Simulation summary

crystal & space group & system & method & result \\
\hline
Sc2TiRh5Al2 & R-3m & - & r2SCAN meta-GGA & computed band-gap energy 0.00 eV \\
LiBF4 & I-42m & - & HSE06 hybrid DFT & computed direct band gap 11.71 eV \\
YAuSb & F-43m & - & r2SCAN meta-GGA & theoretical density 8.71 g/cc; energy above the lowest-energy combination of other phases 190 meV per atom; cohesive energy 4.17 eV atom⁻¹; D(EF) 0.69 per eV per atom \\
Na2Nb3Se6 & P-62m & - & GGA-PBE & net magnetic moment μ 0.00 Bohr magnetons per atom \\
LiV4C4 & I4/m & - & r2SCAN meta-GGA & volume 10.2 Å³ per atom \\
Ba4P2O & Cmce & - & r2SCAN meta-GGA & volume 31.9 Å³ per atom \\
KTeF7 & Cmcm & - & HSE06 hybrid DFT & computed direct band gap 5.78 eV \\
SrFe2Si2 & I4/mmm & nonmagnetic calculation & r2SCAN meta-GGA & compression modulus 75 GPa \\
NaMoF4 & P2/c & - & r2SCAN meta-GGA & volume 13.7 Å³ per atom \\
Bi2HgF8 & C2/m & - & r2SCAN meta-GGA & net magnetic moment μ 0.00 Bohr magnetons per atom \\
NiBO3 & R-3 & - & r2SCAN meta-GGA & theoretical density 4.74 g/cc; cohesive energy 5.65 eV atom⁻¹ \\
BiGaO3 & R-3 & - & HSE06 hybrid DFT & computed band-gap energy 4.33 eV \\